{"compound": "Ba5Al5Pb", "space_group": "#187", "method": "DFT (r2SCAN)", "Ba 5d projected DOS at the Fermi level (states/eV per Ba atom)": 0.28, "Al 3p projected DOS at the Fermi level (states/eV per Al atom)": 0.31, "Pb 6s projected DOS at the Fermi level (states/eV per Pb atom)": 0.003, "Pb 6p projected DOS at the Fermi level (states/eV per Pb atom)": 0.34}
{"compound": "Rb2NaScCl6", "space_group": "#225", "method": "r²SCAN+rVV10 shifted to the HSE06 gap", "long-wavelength limit of the optical refractive index n∞": 1.68, "ion-clamped dielectric constant": 2.81, "n(589 nm)": 1.70, "Abbe value": 38, "direct optical absorption onset E_onset at 1 μm⁻¹ [eV]": 5.66, "theoretical absorption edge offset above Eg [eV]": 0.12}